crystal	symmetry	case	method	remark	result	measured
Zn₃S₂Se	P3m1, No. 156	+1% biaxial strain parallel to (0001)	Stillinger-Weber (force field)	-	average volume per atom 21.0 A^3/atom	-
Ti₂LaKO₆	Pmm2, No. 25	sheared by +1.8% between the [001] and [010] axes	DFT-PBE	doubtful	mh* (harmonic average over directions) 1.165 m_0	-
PdCo₃B₂	Fmm2, No. 42	-1.5% strain applied along the [001] axis	DFT-PBEsol	-	calculated bandgap energy 0.00 eV	-
Al₂GaAsSb₂	P3m1, No. 156	-2.25% biaxial strain parallel to (0001)	B3PW91	-	calculated bandgap energy 1.18 eV	-
CdZn3Te4	Amm2	+2.4% uniaxial strain along [001]	DFT-PBE	-	maximum first-shell bond length around zinc 2.721 Å; mean strain normal to the load axis -0.837 %	-
Al₂AsSb	P3m1, No. 156	-	DFT-PBEsol	-	average volume per atom 25.9 A^3/atom	-
ZnTe	P6₃mc, No. 186	-	DFT-PBEsol	-	calculated minimum direct band gap 1.245 eV	ZnTe (cubic, F-43m): band gap = 2.26 eV (300 K)
Pb4GeSe3Te2	Cm	-	PW91	-	effective mass of electrons 0.18 m_0	-
Zn4TeSSe2	P3m1	-1% biaxial strain in the (0001) plane	DFT (LDA)	-	strain energy Es 2.307 meV/atom; mean in-plane stress σ∥ (positive = tensile) -1.439 GPa	-
AlBN2	P3m1	-3.6% biaxial strain in the (0001) plane	DFT (LDA)	-	strain energy Es 42.80 meV/atom; mean in-plane stress σ∥ (positive = tensile) -25.48 GPa	-
GePb₂C₃	P3m1, No. 156	-	DFT-PBE	doubtful: it includes the strain energy of another functional's geometry	ΔHf 1.04 eV/atom	-
HfSiO4	C2/m	-	SevenNet-0 (machine-learned potential)	-	lowest optical phonon frequency at Γ (imaginary shown as negative) -238.6 cm^-1	-